Calculated properties

HSE06+D3(BJ)//r²SCAN+rVV10 run on Ir on 1L 1T-PtSe2 (one adsorbed atom) (remark: the same calculation in r2SCAN+rVV10 missed its lab check on metal adatoms; the adatom is metastable, as it's lower once it enters or rearranges the surface) finished: adsorption energy from the free atom (negative if bound) = -3.443 eV
DD-PBE0 on HSE06 geometries run on wurtzite AlN [P63mc], Be on Al's site next to Mg on Al's site, charge -1, spin 1/2, about Cs symmetry, nucleus: Al with 4 N at 1.87 to 1.92 Å, 2.79 Å from the atom with the most spin (remark: the sign means little, as η is near 1) finished: quadrupole coupling eQVzz/h of ²⁷Al = 3.78 MHz
r2SCAN meta-GGA run on platinum cobalt oxide PtCoO2 [#166], delafossite structure, uniaxial tension along [10-10], all other stress components relaxed finished: volume change (at 15% tensile strain) = 9.1 %, volume change (at 17.5% tensile strain) = 10.8 %, volume change (at 20% tensile strain) = 12.6 %, volume change (at 22.5% tensile strain) = 14.4 %, volume change (at 25% tensile strain) = 16.3 %
HSE06 ΔSCF run on Si4O5N2 layer on the (001) surface of silicon, added O atom (bonded to 2 Si at 1.59 to 1.78 Å with an angle of 134°; 0.5 Å into the amorphous Si4O5N2 from the interface) at a Si dangling bond (backed by three Si, a model of the Pb1 centre) with added O (charge -1; 0.2 Å into the Si from the interface) in a stack (remark: atoms' shifts narrowly missed their lab check; one small model of the interface) finished: core-level O 1s binding-energy shift (relative to the mean line inside the amorphous Si4O5N2 without the defect) = -3.14 eV